## wurtzite GaN with Sc on 41.7% of the cation sites, (0001) film at +1% biaxial strain, one quasi-random Ga28Sc20N48 cell, uniform polarization reversal through the layered hexagonal structure
r2SCAN meta-GGA results
remark: the same calculation in r2SCAN+rVV10 missed its lab check; real films switch at far lower fields
intrinsic coercive field from the path's steepest slope (forward): 18.2 MV/cm
intrinsic coercive field from the path's steepest slope (backward): 18.3 MV/cm

## h-BN-like AlN with 83.3% Ga substitution on the cation sublattice, layers constrained to be planar, zero stress, one Ga40Al8N48 special quasirandom structure (SQS)
DFT-LDA results
lattice constant a: 3.277 Å
lattice constant c: 4.586 Å